First-principles data

TiPtNiAl₃ (Amm2), (010) facet, d_slab = 3.9 Å by DFT (PBE) (remark: doubtful: it includes the strain energy of another functional's geometry) → surface energy 1.73 J/m²